DFT results

| compound | symmetry | case | method | calculated band-gap energy [eV] | observed |
|---|---|---|---|---|---|
| tetragonal PdRb2H2 | I4/mmm | - | HSE | 1.72 | - |
| Hg4SSe2Te | I-42m | - | GGA-PBEsol | 0.00 | - |
| cubic HfSrF6 | Fm-3m | at the lattice parameters of CaHfF6 | HSE | 9.60 | - |
| Cd6HfO8 | Fm-3m | - | HSE | 1.56 | - |
| hexagonal yttrium sesquioxide | P-3m1 | - | HSE | 5.70 | Y2O3 (Ia-3): band gap = 5.6 eV (approximate value) |
| GaAl3As2PSb | Pm | -0.5% biaxial strain in the (001) plane | r²SCAN | 0.59 | - |
| orthorhombic InScY2N4 | Cmmm | (001) biaxial strain, ε_∥ = +2.4%, ε_⊥ = 0 | GGA-PBEsol | 0.68 | - |
| orthorhombic GeSi3 | Cmcm | ε_biax = -1.5% in the (001) plane | MS2 | 0.74 | - |